[HSE06] Sc5As4Se (space group Immm), neutral Sc monovacancy (V_Sc) (site 1 of 3), 30-atom supercell, elemental reference states (remark: doubtful: it includes the strain energy of another functional's geometry): formation energy = 3.6 eV
[AM05] Ba2SnBiO6 (space group Fm-3m), neutral Sn-on-Bi antisite, 40-atom cell, from the pure elements (remark: doubtful: it includes the strain energy of another functional's geometry): formation energy = -2.1 eV
[PBEsol] Sn3Ge3Si (space group Cm), neutral Si monovacancy (V_Si) (next to 1 Ge, 1 Si and 2 Sn), 42-atom supercell, elemental reference states (remark: doubtful: a label or description may not fit the structure that was computed): formation energy = 1.4 eV
[LDA] InNH5OF4 (space group P-1), neutral H vacancy (site 3 of 5), 24-atom cell, from the pure elements: formation energy = 3.4 eV
[HSE06] Ta2NbV3N6 (space group P-6), neutral V-on-Ta antisite (site 2 of 2), 36-atom cell, from the pure elements (remark: doubtful: it includes the strain energy of another functional's geometry): formation energy = 0.9 eV
[PBEsol] Co3Ag2Cu3 (space group Cm), neutral Co-on-Ag antisite (site 2 of 2), 24-atom cell, from the pure elements: formation energy = -0.4 eV
[PBEsol] hexagonal FeBaO3, neutral Fe monovacancy (V_Fe) (site 1 of 2), 30-atom supercell, elemental reference states: formation energy = 4.1 eV
[PBEsol] Mo3W5 (space group Pmm2), neutral W monovacancy (V_W) (site 1 of 5), in the tungsten-rich limit, using a cell of 32 atoms: formation energy = 3.5 eV
[PBEsol] Ba3SrPt3 (space group R-3), neutral Ba vacancy, 28-atom cell, from the pure elements: formation energy = 2.5 eV
[r²SCAN] Ba8RhPt3 (space group R-3m), neutral O interstitial, 24-atom cell, from the pure elements: formation energy = -4.0 eV
[r2SCAN+SOC] RhIrTiMg (space group F-43m), neutral Mg-on-Ir antisite (Mg_Ir), 32-atom supercell, elemental reference states (remark: doubtful: it includes the strain energy of another functional's geometry): formation energy = 2.4 eV
[LDA] Sn3TiS5Se3 (space group P1), neutral Se monovacancy (V_Se) (site 1 of 3), 24-atom supercell, elemental reference states (remark: doubtful: it includes the strain energy of another functional's geometry): formation energy = 0.9 eV
[PBEsol] D019 titanium trialuminide, neutral Al monovacancy (V_Al), in the aluminum-rich limit, using a cell of 48 atoms: formation energy = 1.3 eV
[PET-OMat-S (machine-learned potential)] Al3In3PSb5 (space group P3m1), neutral Sb-on-In antisite (Sb_In) (next to 4 Sb), 36-atom supercell, elemental reference states: formation energy = 1.2 eV
[r2SCAN+D3(BJ)-ATM] Ga4TeS3 (space group P3m1), neutral Ga monovacancy (V_Ga) (site 1 of 4), 32-atom supercell, elemental reference states: formation energy = 3.1 eV
[OFR2] Ir4YMg (space group F-43m), neutral Y-on-Ir antisite (Y_Ir), 24-atom supercell, elemental reference states (remark: doubtful: it includes the strain energy of another functional's geometry): formation energy = 0.9 eV
[PBEsol] WB2 (space group R-3m), neutral O interstitial, 36-atom cell, B-rich: formation energy = 1.2 eV
[r²SCAN] Co7V (space group P-6m2), neutral Co monovacancy (v_Co) (site 1 of 3), in the vanadium-rich limit, using a cell of 24 atoms (remark: doubtful): formation energy = 2.1 eV
[LDA] Zn2CaBaGe2 (space group P-3m1), neutral Ca-on-Ba antisite (Ca_Ba), 24-atom supercell, elemental reference states (remark: doubtful: it includes the strain energy of another functional's geometry): formation energy = 0.5 eV
[r²SCAN] PbReF6 (space group R-3), neutral Re interstitial, 32-atom cell, from the pure elements (remark: doubtful): formation energy = 3.8 eV
[PBEsol] Ga5InAs5Sb (space group Pm), neutral Ga monovacancy (V_Ga) (site 2 of 5), 24-atom supercell, elemental reference states (remark: doubtful): formation energy = 2.9 eV
[HSE06+D3(BJ)] Bi4InSe7 (space group P-3m1), neutral Bi monovacancy (V_Bi) (site 2 of 2), 36-atom supercell, elemental reference states (remark: doubtful: it includes the strain energy of another functional's geometry): formation energy = 3.3 eV
[HSE06] Ge8S3Se4Te (space group Pm), neutral Se-on-S antisite (site 3 of 3), 32-atom cell, from the pure elements (remark: doubtful: it includes the strain energy of another functional's geometry): formation energy = 0.0 eV
[SG4] Ru3TaB (space group Pm-3m), neutral Ru-on-B antisite (Ru_B), 40-atom supercell, elemental reference states (remark: doubtful: it includes the strain energy of another functional's geometry): formation energy = 7.2 eV